r2SCAN+rVV10 predicts that tricarbonyl(trimethylenemethane)ruthenium adsorbed on a full inhibitor layer of benzenethiol (bound by PhSH → C6H5* + S* + ½ H2; 1.9 per nm²), less one molecule per cell, on clean Ru(0001) (1.57 nm² cell) has a shortest adsorbate–surface C–Ru distance (C of the adsorbate, Ru of the surface) of 2.03 angstrom, an elevation of the precursor's Ru above the highest non-hydrogen atom of the undisturbed layer of 0.0 angstrom and a q_Bader of the adsorbed molecule of -1.51 e.